Simulation summary

formula, system, theory, remark, energy of the heaped or upright form less the flat-lying form [eV]
Ru_3 adsorbed on Cl-covered α-cristobalite SiO₂(101) (4.9 Cl/nm²), adsorbed without reacting with the surface, rev-vdW-DF2, the same calculation in r2SCAN+rVV10 missed its lab check; rests on an intact structure that is metastable against reacting with the surface, -0.07